{"formula": "Zn8BeTe9", "sg": "R3m", "case": "far pair", "xc": "HSE06", "calculated max. energy gap near E_F [eV]": 2.397, "calculated energy gap between occupied and unoccupied states [eV]": 2.397, "pair binding energy (negative = bound) [eV]": -0.060}
{"formula": "AuNiPd2(11-20)", "sg": "R-3m", "case": "5.5 Å film", "xc": "PBEsol", "work function Φ [eV]": 4.97}
{"formula": "HgCu2GeS2Se2", "sg": "Fmm2", "xc": "HSE12", "calculated band gap [eV]": 1.17}
{"formula": "Al3Cu3Ni2", "sg": "P-62m", "case": "indium dopant on an aluminum site, 1 in 9", "xc": "AM05", "remark": "doubtful: it includes the strain energy of another functional's geometry", "ΔE_sub [eV]": 1.16}
{"formula": "ZnAu4Sr2Ge3", "sg": "P-4m2", "case": "neutral vacancy on the germanium sublattice (4-fold site), 30-atom cell, from the pure elements", "xc": "LDA", "remark": "doubtful: it includes the strain energy of another functional's geometry", "E_form [eV]": 1.98}
{"formula": "Au2Ti", "sg": "I4/mmm", "case": "cadmium dopant on a gold site, 1 in 18", "xc": "PBEsol", "ΔE_sub [eV]": 0.98}
{"formula": "K2Na2HgAs2", "sg": "R-3m", "xc": "PET-MAD-S 1.6 (machine-learned potential)", "lowest Γ-point phonon frequency excluding acoustic modes (imaginary reported as negative) [cm⁻¹]": 28.63}
{"formula": "Ba2Mg4AgAuSi2", "sg": "Amm2", "xc": "PET-MAD-S 1.6 (machine-learned potential)", "bulk modulus K [GPa]": 45}
{"formula": "chalcopyrite AlAgS2", "sg": "I-42d", "case": "tellurium dopant on an aluminum site, 1 in 10", "xc": "HSE06", "remark": "doubtful", "calculated max. energy gap near E_F [eV]": 1.141, "experimental value": "undoped AlAgS2 (chalcopyrite, I-42d): band gap 3.13 eV"}
{"formula": "CaF2", "sg": "Pnma", "case": "Ba substituting for Ca, 1 in 8", "xc": "PBEsol", "ΔE_sub [eV]": 0.65}
{"formula": "NiYb2BaO5(100)", "sg": "Immm", "case": "3.7 Å film", "xc": "PBEsol+SOC", "remark": "4f moments left out", "highest spin magnetic moment among all atomic sites [μB]": 1.449, "magnitude of the largest atomic orbital magnetic moment [μB]": 0.149}
{"formula": "AgCoF4", "sg": "Cmmm", "xc": "PBEsol", "remark": "not the ground state", "volume [Å^3/atom]": 13.5}